Simulation summary

r2SCAN gives SrHfF6 (R-3m) (on the lattice of SrTiF6) a static dielectric constant ε_0 of 11.8.
r2SCAN gives SrCaPbSnO6 (Pc) a static dielectric constant ε_0 of 18.5.
PBEsol gives CdIn2SeTe3 (P1) (remark: doubtful) a static dielectric constant ε_0 of 13.2.
r2SCAN gives ordered Na0.25K0.75Br (Cmmm) a static dielectric constant ε_0 of 5.8.
PBEsol gives Zn3CdGa2P2N8 (P1) a static dielectric constant ε_0 of 10.7.
PBEsol predicts that BaBeAsH (P3m1) has a static dielectric constant ε_0 of 14.7.
r2SCAN+D4 gives AlAsS4 (I-4) a static dielectric constant ε_0 of 7.6.
r2SCAN gives Sc2Al2GeO8 (C2/m) a static dielectric constant ε_0 of 12.8.
r2SCAN predicts that ordered Cd0.2Zn0.8S (R3m) has a static dielectric constant ε_0 of 8.7.
PBEsol predicts that Ga4SeSTe4 (P1) (remark: doubtful) has a static dielectric constant ε_0 of 13.4.
PBEsol gives AuSbS2 (P-1) (remark: doubtful) a static dielectric constant ε_0 of 17.6.
PBEsol predicts that chalcopyrite AgAlS2 (I-42d) (at 1.5 GPa) has a static dielectric constant ε_0 of 8.2.
r2SCAN gives SrTa2O6 (C2/m) (+1.2% shear strain between [100] and [010]) a static dielectric constant ε_0 of 12.2. In the lab, unstrained SrTa2O6 (phase not stated) shows a static permittivity of 110.
PBEsol gives LuBiO3 (R-3) a static dielectric constant ε_0 of 28.3.
r2SCAN predicts that InAl2N3 (P3m1) (+0.75% biaxial strain in the (10-10) plane) has a static dielectric constant ε_0 of 9.7.
PBEsol gives ordered Cs0.5Rb1.5S (P-4m2) a static dielectric constant ε_0 of 6.6.
PBEsol predicts that LuMoO4Cl (P-1) has a static dielectric constant ε_0 of 9.4.
r2SCAN gives zincblende MgSe (+1.5% biaxial strain in the (001) plane) a static dielectric constant ε_0 of 6.7.
PBEsol gives Sr4ZrPb3O12 (P-1) (+1.6% biaxial strain in the (010) plane, other dimensions held) (remark: doubtful) a static dielectric constant ε_0 of 31.3.
PBEsol predicts that scheelite-type ZrGeO4 (+4.5% biaxial strain in the (001) plane) has a static dielectric constant ε_0 of 21.3.
SG4 gives CsAlTe2 (I4/mcm) a static dielectric constant ε_0 of 8.7.
PBEsol gives SrMgO4 (C2) a static dielectric constant ε_0 of 9.0.
PBEsol gives cubic CaGeO3 perovskite (Pm-3m) (remark: doubtful: two programs disagree under PBEsol) a static dielectric constant ε_0 of 55.9. Measurements on CaGeO3 (phase not stated) find a static permittivity of 8.9 (ceramic, at 10 GHz).
PBEsol gives CsLiS (P63/mmc) a static dielectric constant ε_0 of 9.8.
r2SCAN+D3(BJ)-ATM predicts that Ba3SiS4O (R3m) has a static dielectric constant ε_0 of 11.6.
r2SCAN gives ordered Ga0.2Al0.8Sb (Cm) a static dielectric constant ε_0 of 12.3.
PBEsol gives CdZn2Te3 (P31m) (remark: doubtful) a static dielectric constant ε_0 of 11.3.
PBEsol predicts that Rb3WO3F3 (R3) has a static dielectric constant ε_0 of 7.7.
PBEsol predicts that MgTe (Fm-3m) has a static dielectric constant ε_0 of 23.1. In the lab, MgTe (β, wurtzite, P63mc) shows a static permittivity of 6.1.
r2SCAN predicts that MgHg2Be2ZnS6 (Cm) has a static dielectric constant ε_0 of 10.9.
r2SCAN+D3(BJ)-ATM predicts that K2Po (I4/mmm) has a static dielectric constant ε_0 of 5.7.
PBEsol predicts that BaSrZnTeO6 (Cm) has a static dielectric constant ε_0 of 25.1.